Calculated properties

r²SCAN+SOC gives SrCaNI (P-3m1) (-1.5% biaxial strain in the (0001) plane, other dimensions held) a strain energy of 4.851 meV/atom and a direction-averaged in-plane stress σip (positive for tension) of -2.155 GPa. r²SCAN+SOC predicts that Ti₅WZn₂ (I4/mmm) has a density of states within about 0.2 eV of the Fermi energy of 1.254 states/eV per atom. MACE-MPA-0 (machine-learned potential) gives Ru2PtNi (P4mm) an atomic volume of 13.7 Å³ per atom. HSE06 gives CdPb₂HgS₃Se (Pm) a frequency of the lowest Γ-point optical mode (negative values denote imaginary frequencies) of 19.05 1/cm. HSE06 predicts that MgCd2Se3 (Cc) has a calculated band gap of 2.16 eV. r²SCAN+rVV10 predicts that TaW₃Ag₂ (Cmmm) (remark: doubtful: it includes the strain energy of another functional's geometry) has an E_form of 0.37 eV per atom. GGA-PBEsol predicts that Ga2In2TeS3Se2 (P1) has a frequency of the lowest Γ-point optical mode (negative values denote imaginary frequencies) of 40.72 1/cm. TPSS gives MoReSi (P-62m) an atomic volume of 14.1 Å³ per atom.